[LAK on r2SCAN geometries] a-InGaZnO (In:Ga:Zn = 1:1:4), Zn atom (bonded to 4 O at 1.95 to 2.05 Å) (the 2nd highest in coupling of 3 such), pristine, quenched model 5 (remark: such values missed their lab check; a learned potential made the glass; the sign means little, as η is near 1): ⁶⁷Zn C_Q = 14.7 MHz
[LAK on r2SCAN geometries] a-InGaZnO (In:Ga:Zn = 5:1:6), Zn atom (bonded to 4 O at 1.94 to 1.99 Å) (the lower in coupling of 2 such), pristine, quenched model 7 (remark: such values missed their lab check; a learned potential made the glass): ⁶⁷Zn C_Q = 13.5 MHz
[LAK on r2SCAN geometries] In-Zn-O in the amorphous phase (In:Zn at. ratio 1:5), Zn atom (bonded to 4 O; 3.90 Å from the defect) at an O vacancy holding one H (charge -1; as H on metal; the missing O was bonded to 1 In and 3 Zn; nearest metals Zn at 1.6 Å, Zn at 1.9 Å, In at 2.1 Å, Zn at 2.5 Å and Zn at 3.1 Å) (remark: such values missed their lab check; a learned potential made the glass; it may ionize in a larger cell; metals trap two of the electrons, and in HSE06 such forms are almost never as stable as charge +1): ⁶⁷Zn C_Q = 24.3 MHz
[r2SCAN] amorphous Ga-Zn oxide (Ga:Zn = 1:1), Zn atom (bonded to 4 O; 3.39 Å from the defect) at interstitial H (charge +1; as a hydroxyl; nearest metals Ga at 2.4 Å, Ga at 2.5 Å, Ga at 2.6 Å, Zn at 2.9 Å and Zn at 3.1 Å) (remark: such values missed their lab check; a learned potential made the glass; includes a lasting rearrangement of the glass): ⁶⁷Zn C_Q = -22.6 MHz, electric-field-gradient (EFG) asymmetry η = 0.64
[HSE06 on r2SCAN geometries] amorphous In-Ga-Zn oxide (In:Ga:Zn = 2:1:2), Zn atom (bonded to 4 O; 2.95 Å from the defect) at interstitial H (charge +1; as a hydroxyl; nearest metals Ga at 2.4 Å, Zn at 2.4 Å, Ga at 2.9 Å, Zn at 3.0 Å and In at 3.3 Å) (remark: such values missed their lab check; a learned potential made the glass): ⁶⁷Zn C_Q = 22.5 MHz
[r2SCAN] Ga-Zn-O in the amorphous phase (Ga:Zn at. ratio 1:5), Zn atom (bonded to 5 O; to 4 O without the defect; 2.95 Å from the defect) at an O vacancy holding two H (charge +2; as one H on metal and a hydroxyl; the missing O was bonded to 1 Ga and 3 Zn; nearest metals Ga at 1.7 Å, Zn at 2.1 Å, Zn at 2.1 Å, Zn at 2.3 Å and Zn at 3.4 Å) (remark: such values missed their lab check; a learned potential made the glass): ⁶⁷Zn C_Q = 22.4 MHz, electric-field-gradient (EFG) asymmetry η = 0.65
[r2SCAN] amorphous In-Zn oxide (In:Zn = 2:1), Zn atom (bonded to 4 O and 1 H; to 4 O without the defect; 2.03 Å from the defect) at interstitial H (charge -1; as H on metal; nearest metals Zn at 2.0 Å, In at 2.0 Å, Zn at 2.0 Å, Zn at 2.3 Å and Zn at 3.1 Å) (remark: such values missed their lab check; a learned potential made the glass; it may ionize in a larger cell; usually not the lowest form at this charge): ⁶⁷Zn C_Q = 26.5 MHz, electric-field-gradient (EFG) asymmetry η = 0.65
[r2SCAN] a-InGaZnO (In:Ga:Zn = 1:3:6), Zn atom (bonded to 4 O; 3.97 Å from the defect) at an O vacancy (charge 0; the missing O was bonded to 1 Ga and 2 Zn; nearest metals Zn at 1.3 Å, Ga at 1.6 Å, Ga at 2.8 Å, Zn at 2.9 Å and Zn at 3.4 Å) (remark: such values missed their lab check; a learned potential made the glass): ⁶⁷Zn C_Q = 46.8 MHz, electric-field-gradient (EFG) asymmetry η = 0.27
[HSE06 on r2SCAN geometries] Ga-Zn-O in the amorphous phase (Ga:Zn at. ratio 1:2), Zn atom (with a share of the trapped electrons; neighbours O at 2.02, 2.03 and 2.16 Å; nearest metal Zn at 2.34 Å; 2.7 Å from the defect) at interstitial H (charge -1; as a hydroxyl; nearest metals Zn at 2.4 Å, Zn at 2.4 Å, Zn at 2.4 Å, Zn at 2.7 Å and Ga at 2.9 Å) (remark: such values missed their lab check; a learned potential made the glass; it may ionize in a larger cell; metals trap two of the electrons, and in HSE06 such forms are almost never as stable as charge +1; includes a lasting rearrangement of the glass): ⁶⁷Zn C_Q = -22.1 MHz, electric-field-gradient (EFG) asymmetry η = 0.68
[HSE06 on r2SCAN geometries] a-InGaZnO (In:Ga:Zn = 1:1:2), Zn atom (bonded to 4 O; 3.58 Å from the defect) at interstitial H (charge -1; as H on metal; nearest metals Zn at 1.6 Å, Ga at 1.8 Å, Zn at 2.9 Å, Ga at 3.0 Å and Ga at 3.3 Å) (remark: such values missed their lab check; a learned potential made the glass; usually not the lowest form at this charge; includes a lasting rearrangement of the glass): ⁶⁷Zn C_Q = 22.6 MHz
[r2SCAN with semicore states] amorphous In-Ga-Zn oxide (In:Ga:Zn = 3:2:1), Zn atom (bonded to 4 O at 1.93 to 2.05 Å), defect-free, quenched sample 7 (remark: such values missed their lab check; a learned potential made the glass): ⁶⁷Zn C_Q = 33.0 MHz
[r2SCAN] In-Zn-O in the amorphous phase (In:Zn at. ratio 1:2), Zn atom (bonded to 4 O; 3.95 Å from the defect) at an O vacancy with one H 4.2 Å away (charge -1; as H on metal; the missing O was bonded to 2 In and 2 Zn; the metals nearest to the vacant site are In at 1.6 Å, Zn at 2.0 Å, Zn at 2.5 Å, In at 3.1 Å and Zn at 3.3 Å) (remark: such values missed their lab check; a learned potential made the glass; it may ionize in a larger cell; metals trap two of the electrons, and in HSE06 such forms are almost never as stable as charge +1): ⁶⁷Zn C_Q = 19.6 MHz, electric-field-gradient (EFG) asymmetry η = 0.77